With PBE+D3(BJ), we obtain for a (010)-oriented surface of monoclinic GaB₂N₂As [Cm] (t_film = 7.5 Å) an electron affinity of 3.90 eV.
Calculations on a (11-20)-oriented surface of rhombohedral AlSc₂YN₄ [R3m] (t_film = 4.8 Å) with DFT (PBE) yield an electron affinity of 2.39 eV.